DFT results

## monoclinic HfO2 [P2_1/c, #14], H_i–Ta_Hf center, overall spin moment 1 μB when the defect charge is -1, 2 μB when it is -2, metastable arrangement when it is -1
HSE06 results
remark: the pair isn't bound at some charges; such energies were too low in their lab check
E_opt (vertical), electron photoionization to the conduction band from charge -2: 1.28 eV

## beta-Ga2O3, V_O–S_O center, O sites: CN = 3 to Ga, d_avg = 1.91 Å, and CN = 3 to Ga, d_avg = 1.91 Å, M = 0 μB (q = +2), 1 μB (q = +1), metastable at q = +2
HSE06 results
remark: one charge is never the lowest (negative U); such energies were too low in their lab check
E_opt (vertical), electron photoionization to the conduction band from charge +1: 2.39 eV

## monoclinic ZrO2 [P21/c], La on Zr's site, net spin 2 μB at charge +1 and 1 μB at charge 0
r2SCAN results
remark: the same atoms are lower as another defect; one charge would lose its carrier to a band; the host also self-traps holes; such energies were too low in their lab check
vertical absorption energy for exciting a valence band electron to the defect at charge +1: 0.84 eV

## ordered Hf0.5Zr0.5O2 [Pc, #7], V_O–Si_Hf center, at an O site coordinated by 2 Hf and 1 Zr (mean distance 2.11 Å), magnetic moment 0 μB in charge state 0 and 1 μB in charge state -1, metastable configuration in charge state -1
DD-r2SCAN results
remark: it has rearranged away from the named sites; such values missed their lab check
E_opt (vertical), electron photoionization to the conduction band from charge -1: 1.80 eV

## anatase TiO2, point defect Al_Ti, total spin moment of 1 μB in the 0 charge state and 0 μB in the -1 charge state
HSE06 results
remark: the same atoms are lower as another defect; the host also self-traps holes; such energies were too low in their lab check
vertical absorption energy for exciting a valence band electron to the defect at charge 0: 2.34 eV